Calculated properties

Within DFT-HSE06, Sc3Au2Zn4 intermetallic (space group C2/m, No. 12) (remark: doubtful: it includes the strain energy of another functional's geometry) is found to have an E_f of -0.56 eV/atom.
Within DFT-r2SCAN, the zirconium sulfide Zr2S (space group Cmcm, No. 63) (remark: doubtful: the average over energy may be far from the value at the Fermi level itself, and can even change the other way) is found to have a density of states N(E) averaged over approximately EF ± 0.4 eV of 0.475 states/eV per atom.
Within DFT-r2SCAN, a (110)-oriented surface of LaYAgCu intermetallic (space group P4mm, No. 99) (5.0 Å slab) is found to have a density of states N(E) averaged over approximately EF ± 0.2 eV of 1.210 states/eV per atom.
Within DFT-r2SCAN, Ca_Mg in lithium magnesium chloride Li2MgCl4 (space group Cmmm, No. 65) (sublattice concentration 1/4) is found to have a substitutional energy of -1.26 eV.
Within DFT-HSE06, a (110)-oriented surface of MnCo3Ga4 intermetallic (space group P4/mmm, No. 123) (7.9 Å slab) is found to have a magnetic moment per atom of 1.03 Bohr magnetons per atom.
Within rVV10, a 2D form of CuSe2Cl (space group P2_1/c, No. 14) (3 layers thick) is found to have an E_vac − E_CBM of 5.17 eV.
A (10-10)-oriented surface of Zr3RuRh2 intermetallic (space group P-3m1, No. 164) (11.9 Å slab) was studied in r²SCAN+rVV10+SOC, where its density of states N(E) averaged over approximately EF ± 0.2 eV equals 0.745 states/eV per atom.
Within DFT-PBEsol, ScPtPdIn intermetallic (space group F-43m, No. 216) is found to have a B0 of 150 GPa.